Simulation summary

Ge at the Σ19 (116)[1-10] symmetric tilt grain boundary in bcc Mo (1 solute atom per 0.61 nm²) was studied in DFT (r2SCAN) (remark: not checked against measurements), where its E_seg^FS (substitutional site in bulk Mo → most stable site on either fracture surface, negative = bound) equals -2.32 eV.